Simulation summary

Formula; Space group; Case; Method; Remark; Result
low quartz (SiO2); -; defect pair of S replacing O and F replacing O, charge 0, spin 1/2, about C1 symmetry, nucleus: O with 2 Si at 1.61 to 1.62 Å, 1.62 Å from the atom with the most spin; r²SCAN on HSE06 geometries; this charge is never the stable one; "¹⁷O C_Q -5.12 MHz; Voronoi spin population of the atom 0.068 electrons"
rutile SnO2; P4_2/mnm, #136; defect pair of Zn replacing Sn and N replacing O, charge +2, C1 symmetry, local vibrational mode: the highest of 2 found about its light atoms; r2SCAN; -; "fraction of the mode's kinetic energy localized on the defect's N atom 0.55; modal KE fraction (O neighbour, 1.36 Å from defect N) 0.30; modal KE fraction (O neighbour, 1.38 Å from defect N) 0.14; angle between the c axis and the displacement of the defect N atom 47 degrees"
reaction AlH3(N(CH3)3)* → AlH2(N(CH3)3)* + H* on Al/Co-terminated CoAl(110) precovered with 6.6 CO per nm²; -; cell cross-section 0.91 nm^2; optB88-vdW//rev-vdW-DF2; "the same calculation in rev-vdW-DF2 missed its lab check on clean surfaces' barriers; the saddle has no imaginary mode on a rigid slab"; "activation energy (E_a) relative to the adsorbed reactant state 0.95 eV; transition-state level on the energy profile, with the gas-phase reactant as zero -1.96 eV; transition-state energy relative to that on the clean surface, both referenced to the gas phase 1.28 eV"
an O vacancy near the interface of SiO2 on the polar faces of 4H-SiC (model 3); -; 5.3 Å into the amorphous SiO2 from interface 1, the Si face, (0001), of 4H-SiC against SiO2, at a site bonded to 2 Si; TASK; "one site in one model; one charge is only metastable; the same calculation in HSE06 missed its lab check"; E_t − E_v (+1/0), 4H-SiC -0.36 eV
SiH3SiH2SiH2 on the Si-terminated PtSi(011) surface (axes b < a < c) with a precoverage of 6.3 Cl per nm²; -; cell cross-section 1.58 nm^2; rev-vdW-DF2; -; "q_Bader(ads) 0.59 e; change in surface work function after adsorption -0.30 eV; highest harmonic wavenumber of the adsorbate 2183 cm-1"
amorphous InGaZnO4 capped with amorphous Al2O3; -; "Al atom (bonded to 4 O at 1.70 to 1.79 Å; 2.1 Å from the defect's centre; 0.2 Å into the amorphous InGaZnO4 from the interface) at an O vacancy (charge +2; 0.2 Å into the amorphous InGaZnO4 from the interface) in a stack"; HSE06 ΔSCF; "atoms' shifts narrowly missed their lab check; one small model of the interface; includes a wider rearrangement of the stack; the frozen core made Al's shifts 12% off in test molecules; the band offset between the layers probably has the wrong sign"; ΔE_B(Al 2p) referenced to the average line position inside the a-Al2O3 layer without the defect -0.49 eV
freestanding monolayer h-BN; -; one impact of a neutral 35 eV Ar atom, incident along the normal, on a line that passes 0.71 Å from B at the top and 0.73 Å from N at the top, slab at 0 K, at the moment of the greatest force on the projectile; r2SCAN; "not checked against measurements; one trajectory, not a mean"; P.E. w.r.t. the resting slab and a non-interacting projectile 16.11 eV
surface-fluorinated (-111)-oriented monoclinic HfO2 (fluorine areal density 18.3 nm⁻²); -; "F atom (bonded to Mo; F-Mo 1.81 Å) of intact adsorbed MoF6, adsorbed at a surface density of 0.76 × 10¹⁴ per cm²"; HSE06 ΔSCF on r²SCAN+rVV10 geometries; "not checked against measurements; the surface is metastable, as it has a lower form; a bond of the surface opens; less sure, as electrons probably drifted into a level that the hole pulls down"; F 1s binding energy minus that of F bonded to Mo in gaseous MoF6 0.53 eV